| Crystal | Case | Method | Remark | Result |
|---|---|---|---|---|
| a-SiO2 with an OH site density of 4.1 sites/nm² | reaction O-[C4H12NSi]* + WF6 → O-WF5* + [C4H12NSi]F at a full inhibitor layer of bis(dimethylamino)dimethylsilane (bound by SiMe2(NMe2)2 + H* → SiC4H12N* + C2H7N; 2.1 per nm²), less one molecule per cell,, at a gas pressure of 10 Pa, in a 1.45 nm² simulation cell | transition-state theory on optB88-vdW//r²SCAN+rVV10 | not checked against measurements; one patch of a glass that a learned potential made; the reference layer relaxed to a lower form; the slab has a lower form; with estimated vibrations | common logarithm of the forward reaction rate coefficient (per second, from the adsorbed state) at 400 °C -4.5 |
| amorphous In-Ga-Zn oxide (In:Ga:Zn = 2:1:1) | O atom (bonded to 4 In; 2.39 Å from the defect) at an O vacancy holding two H (charge 0; as two H on metals; the missing O was bonded to 1 In, 1 Ga and 1 Zn; nearest metals Zn at 1.5 Å, Ga at 2.0 Å, In at 2.2 Å, Ga at 2.8 Å and Zn at 3.7 Å) | LAK on r²SCAN geometries | such values missed their lab check; a learned potential made the glass | C_Q(¹⁷O) 2.64 MHz |
| gas-phase reaction Fe(tfac)3 → Fe(tfac)2 + tfac | tfac: trifluoroacetylacetonato | a collision-limit estimate on ωB97M(2)//PBE0-D3(BJ) | not checked against measurements; a ground state's spin is unsure | log10 k_∞ (s⁻¹), upper bound, 200 °C -3.1; log10 k_∞ (s⁻¹), upper bound, 300 °C 1.1; log10 k_∞ (s⁻¹), upper bound, 400 °C 4.0 |
| bare Ru(0001) | reaction HfCl4 → HfCl4* (between the inhibitors) at a full inhibitor layer of ethanol (bound by EtOH → C2H5O* + ½ H2; 5.7 per nm²), 1.57 nm² cell, gas at 10 Pa | transition-state theory on rev-vdW-DF2//r²SCAN+rVV10 | not checked against measurements; from a constrained structure, not a true saddle; the inhibitors move aside, over an unknown barrier; the top may be a constrained point on the way into the layer; with estimated vibrations | Arrhenius activation energy E_a with the adsorbed state as initial state, T = 250 °C 0.16 eV; common logarithm of the forward reaction rate coefficient (per second, from the adsorbed state) at 250 °C 10.5; lg(k_rev/s⁻¹), T = 250 °C -2.9; log10 of the reaction probability per impingement at T = 250 °C -5.6 |
| otherwise pristine Si(001)-2×1 surface except for one C atom located just underneath the site | reaction SiH2Cl* → SiHCl* + H* (decomposition of an adsorbed fragment; the group's H moves to a surface Si atom that is three or more bonds from its site, and its Si atom bonds to a surface Si atom that is two bonds from its site) at the two atoms of one dimer (Si-SiH2Cl and Si-Cl), A = 2.36 nm² per surface cell | RPBE//r²SCAN+rVV10 | r2SCAN+rVV10 missed its lab check on barriers; other bonds change too | backward reaction barrier 2.09 eV |
| splitting of the Si(OH)-Si surface dimer at its Si-Si bond by HF2⁻ dissolved in water, on a nine-atom Si(100) cage with added H termination that models silicon | 1 M etchant, 3 more waters treated explicitly, associative channel | r²SCAN-D4/SMD//B3LYP-D4 | this method missed its lab check | Gibbs free energy of the reactant complex relative to the separated reactants at 25 °C 8.9 kJ/mol; ΔG‡(TS1) relative to separated reactants (Si–F formation + 2 H transfers, 25 °C) 42.5 kJ/mol; free energy of intermediate 1 (adduct) at 25 °C with respect to the separated reactants 29.5 kJ/mol; ΔG(TS2, Si–Si cleavage) vs. separated reactants at 25 °C 40.0 kJ/mol; relative Gibbs energy ΔG of INT2 (bond cleaved, incoming group bound to the central atom, 25 °C, separated reactants as zero) 23.8 kJ/mol; relative Gibbs energy of the third transition state (hydrogen transfer, 25 °C, separated reactants = 0) 26.2 kJ/mol |
| gallium zinc oxide (amorphous, 5 Ga per 1 Zn) | O atom (bonded to 3 Ga; 3.63 Å from the defect) at an O vacancy (charge 0; the missing O was bonded to 3 Ga; nearest metals Ga at 1.5 Å, Ga at 1.9 Å, Ga at 2.5 Å, Ga at 3.1 Å and Ga at 3.5 Å) | LAK on r²SCAN geometries | such values missed their lab check; a learned potential made the glass | C_Q(¹⁷O) 4.93 MHz |
| hydrogenated amorphous silicon carbonitride (a-SiCN:H, 39 at.% H, Si36N22C28H54 cell) | reaction Si-H + H2 → Si-H + H2 of one molecule with one Si-H bond, one representative site: d(Si–H) = 1.5 Å, attacked Si neighbors 1 H + 1 N + 2 C, leaving H neighbors 1 Si | r²SCAN+rVV10 | the glass is a bond-switching model | ZPE correction to the energy of the unreacted molecule next to the bond (relative to the free gas and bare glass) 0.02 eV |
| Si(100)-(2×1), with one Cl on each dimer atom | reaction Cl* + PH2(tBu) → PH(tBu)* + HCl (PH2(tBu) = (tert-butyl)phosphine), 1.18 nm² cell | optB88-vdW//r²SCAN+rVV10 | r2SCAN+rVV10 missed its lab check on barriers; a higher saddle may lie on the way; the saddle may be that of another motion | activation barrier from the adsorbed state 1.12 eV; apparent activation energy relative to the separated reactants 0.73 eV |
| Si-O cleavage by aqueous OH⁻ etchant in a SiF3-OB(OH)2 cluster model of BSG (borosilicate glass) | 1 M etchant, 3 more waters treated explicitly, associative channel | B3LYP-D4/C-PCM | this method missed its lab check | Gibbs free energy at 25 °C of the upper point relative to the lower point (points taken from the ωB97M-V barrier) 61.2 kJ/mol |
| freestanding (110)-oriented tetragonal Hf0.5Zr0.5O2 (P42/nmc) thin film with a thickness of 8 cation layers | indices in the a, b, c = 3.6, 3.6, 5.2 Å setting, Hf/Zr alternating plane by plane, after adsorption of 2 H2O per side per 26 Å² cell | r²SCAN+rVV10 | not checked against measurements; it may have no barrier to the lower form; only metastable | separation of cation layers 1 and 2 (layer 1 outermost, mean of the two faces) 2.532 angstrom; separation of cation layers 2 and 3 (layer 1 outermost, mean of the two faces) 2.527 angstrom; separation of cation layers 3 and 4 (layer 1 outermost, mean of the two faces) 2.534 angstrom; separation of cation layers 4 and 5 (layer 1 outermost, mean of the two faces) 2.531 angstrom |
| gas-phase reaction WO2HF → WO2 + HF | - | CCSD(T)//PBE0-D3(BJ) | not checked against measurements | ΔH_rxn at 298 K 353.0 kJ/mol |
| Ruddlesden–Popper (RP) compound Sr3Ti2O7 | (001) film clamped to the lattice of SrMoO3, space group Cmc21, the ideal Ruddlesden-Popper cell's axes a ≤ b, single domain at 0 K and fixed strain | LDA | the same calculation in r2SCAN+rVV10 missed its lab check; functionals give different space groups; the cell is polar, so this may be a frozen ferroelectric's response | large-signal out-of-plane permittivity over ±1 MV/cm 23.4; out-of-plane ΔP at 1 MV/cm 1.98 μC/cm2; volumetric energy storage density (ESD) at 1 MV/cm applied across the film thickness 0.99 J/cm³ |
| F–Rh pair (neutral atoms, isolated) | energies in the center-of-mass system, classical scattering by the repulsive branch of the lowest state identified | scalar-relativistic ωB97M-V | not checked against measurements | transport cross section at 100 eV 2.77 Å²; transport cross section at 300 eV 1.67 Å²; transport cross section at 1000 eV 0.868 Å²; transport cross section at 3000 eV 0.404 Å² |
| α-molybdenum disilicide | substitutional gallium on the silicon site | PBEsol | not checked against measurements | P_min, lowest principal value of the elastic dipole tensor P_ij (P > 0 for expansion) 1.1 eV; middle principal value of the elastic dipole tensor P_ij (positive = expands the crystal) 1.1 eV; P_1 (elastic dipole principal values ordered P_1 ≥ P_2 ≥ P_3, positive for dilatation of the crystal) 7.3 eV |
| alpha-aluminum oxide | substitutional selenium on the oxygen site, net magnetization 0 μB (q = +4), 1 μB (q = +3) | HSE06 | it has rearranged away from the named sites; one charge is never the lowest (negative U); an unsure charge correction; such barriers missed their lab check, and real ones can be far lower | non-radiative electron-capture barrier by Marcus theory, starting from charge state +4 0.95 eV; classical activation energy for hole capture at charge +3, from the CC diagram 0.18 eV; Marcus barrier for hole capture in charge state +3 0.17 eV |
| solid Ru(C9H12)(C6H10)(CO) (C9H12 has SMILES C1=CC2CC=CC(C1)C2, C6H10 has SMILES C=C(C)C(=C)C) | molecular solid, space group: P-1, formula units per primitive cell: 2 | r²SCAN+rVV10//rev-vdW-DF2 | the same calculation in rev-vdW-DF2 missed its lab check on differences between like compounds | static sublimation energy without vibrational contributions 118.3 kJ/mol; ΔH_subl at 298 K (est., static energy less 2RT) 113.3 kJ/mol |
| monoclinic zirconium dioxide | substitutional ruthenium on the zirconium site, most stable configuration of each charge state | r2SCAN | not checked against measurements | (+1/0) level relative to the valence band maximum 1.49 eV; d(E_T − E_V)/dp, +1/0 level 4 meV/GPa; d[E_C − ε(+1/0)]/dP -3 meV/GPa |
| gas-phase dissociative ionization e⁻ + SiH3Et → SiH2Et + H⁺ + 2 e⁻ | - | B2GP-PLYP-D3(BJ)//ωB97X-D3(BJ) | not checked against measurements | thermodynamic energy threshold E_thr at 0 K 17.42 eV |
| MoO(NH3)Cl2* → MoOCl2* + NH3* on the Mo/N-terminated β-Mo2N(001) surface | - | RPBE//rev-vdW-DF2 | this method puts whole depositions too far uphill; the program warned about an electronic state | surface reaction energy ΔE, each adsorbate in its own cell 0.08 eV |
| N–In pair (neutral atoms, isolated) | most stable electronic state found within the spin-unrestricted approach | scalar-relativistic r²SCAN | - | number of spin-up minus spin-down electrons with the atoms 0.15 Å apart 0.00; number of spin-up minus spin-down electrons with the atoms 0.2 Å apart 0.00; number of spin-up minus spin-down electrons with the atoms 0.25 Å apart 0.00; number of spin-up minus spin-down electrons with the atoms 0.3 Å apart 0.00; number of spin-up minus spin-down electrons with the atoms 0.35 Å apart 0.00; number of spin-up minus spin-down electrons with the atoms 0.4 Å apart 0.00 |
| freestanding (011)-oriented HfO2 thin film 8 cation layers thick, cut from the ferroelectric orthorhombic Pca2_1 phase | polarization along c, chlorine substituted for oxygen 2:1 on both surfaces, 1 O replaced per surface per 37 Å² cell | one-shot HSE06 on r²SCAN+rVV10 orbitals and geometries | not checked against measurements; includes the effect of the field from its faces' net charge; it may have no barrier to the lower form; only metastable | area-normalized excess energy ΔE/2A (average of both faces, relative to the crystal and free HCl and H2O at 0 K) 0.745 J/m^2; energy measured from bulk monoclinic (P21/c) and reservoirs of free HCl and H2O at 0 K 287.7 meV per cation |
| electron-induced dipolar dissociation of gaseous GaF2I into I⁻ and GaF2⁺ | - | PBE0-D3(BJ)//ωB97X-D3(BJ) | not checked against measurements | thermodynamic energy threshold E_thr at 0 K 9.25 eV |
| amorphous In-Ga-Zn oxide (In:Ga:Zn = 3:2:1) | Ga atom (neighbours O at 1.83 and 1.83 Å; H at 1.76 Å; nearest metal Zn at 2.81 Å; 1.76 Å from the defect) with the most spin in its sphere at an O vacancy holding one H (charge 0; as H on metal; the missing O was bonded to 2 In and 1 Ga; nearest metals Ga at 1.9 Å, In at 2.0 Å, In at 2.3 Å, Ga at 3.3 Å and Zn at 3.4 Å) | LAK on r²SCAN geometries | not checked against measurements; a learned potential made the glass; it may ionize in a larger cell; the isotropic part lacks core polarization; this form is never the stable one in HSE06 | ⁶⁹Ga isotropic hyperfine coupling constant 3236 MHz; smallest-magnitude ⁶⁹Ga A-tensor principal value 3155 MHz; gallium-69 principal hyperfine parameter A of intermediate magnitude 3160 MHz; principal ⁶⁹Ga hyperfine coupling constant of largest magnitude 3393 MHz |
| lithium and zirconium co-doped zinc blende GaN, 2.08 at.% Li and 4.17 at.% Zr on the cation sublattice | fully relaxed Ga45Zr2LiN48 supercell, one special quasi-random structure | HSE06 on r²SCAN+rVV10 geometries | this method missed its lab check | calculated band gap E_g (counting any defect levels) 2.6 eV |
| a Si dangling bond (backed by three O) with added H near the interface of nitrided SiO2 on Si(110) | 6.1 Å into the amorphous SiO2 from interface 1 | HSE06 | one site in one model; a lower structure may be missing; this method missed its lab check | H binding energy at fixed charge state q = 0 (free-atom reference, positive = bound) 4.21 eV; binding energy E_b with respect to a free H atom (E_F at the Si VBM, E_b > 0 if bound) 3.85 eV; binding energy relative to an isolated H atom with the Fermi level at Si midgap (positive = bound) 4.21 eV; dissociation energy to release a free H atom with the Fermi level at the CBM of Si (positive if bound) 4.21 eV |
| reaction HF + SiF(OH)2(SiH3) → SiF2(OH)2 + SiH4 in aqueous solution | 1 M undissociated species in pure water, implicit solvent only | PBE0-D3(BJ)/SMD//B3LYP-D4 | checked against only a few measurements; the continuum hydrates HF too weakly | free energy of reaction ΔG_r (T = 25 °C) -136.9 kJ/mol |
| indium zinc oxide (amorphous, 1 In per 3 Zn) | O atom (bonded to 4 Zn; 3.13 Å from the defect) at interstitial H (charge -1; as a hydroxyl; nearest metals Zn at 2.3 Å, Zn at 2.4 Å, Zn at 2.5 Å, Zn at 2.7 Å and Zn at 2.9 Å) | HSE06 on r²SCAN geometries | such values missed their lab check; a learned potential made the glass; it may ionize in a larger cell; metals trap two of the electrons, and in HSE06 such forms are almost never as stable as charge +1; includes a lasting rearrangement of the glass | C_Q(¹⁷O) 0.98 MHz |
| W (110), bare | H2O adsorbed on a full inhibitor layer of 2,2,6,6-tetramethyl-3,5-heptanedione (enol) (bound by Hthd → C11H19O2* + ½ H2; 1.3 per nm²), A = 1.48 nm² per cell | r²SCAN+rVV10 | this method missed its lab check on layers' densities and losses | energy change on adsorption of the intact molecule (negative if bound) -0.67 eV |
| InGaZnO4 (amorphous, low density, 5.24 g/cm³) | In atom (bonded to 5 O; 3.35 Å from the defect) at interstitial H (charge -1; as H on metal; nearest metals Zn at 1.6 Å, Zn at 1.7 Å, In at 3.3 Å, Zn at 3.4 Å and Zn at 3.4 Å) | LAK on r²SCAN geometries | such values missed their lab check, which had only other elements; a learned potential made the glass; usually not the lowest form at this charge; the sign means little, as η is near 1 | nuclear quadrupole interaction constant C_Q(¹¹⁵In) 218 MHz |
| bare (111)-oriented copper surface | surface Cu atom (bonded to 9 Cu, and to S of the adsorbate; level with the adsorbate-free surface's top heavy atom; one of 3 alike) beside adsorbed atomic S, adsorbed at an areal density of 1.14/nm² | RPBE ΔSCF on r²SCAN+rVV10 geometries | - | Cu 2p3/2 core-level binding energy (CLBE, Fermi-level reference, aligned to one measured peak) 932.74 eV; Cu 2p3/2 binding energy shift relative to the substrate peak -0.07 eV |
| RuH2(PF3)/RuSi(110) (CsCl-type, Ru/Si-terminated) | - | r²SCAN+rVV10//rev-vdW-DF2 | the same calculation in rev-vdW-DF2 missed its lab check | ΔE_f [Ru(s), HF(g), PH3(g), H2(g) reference] -2.89 eV |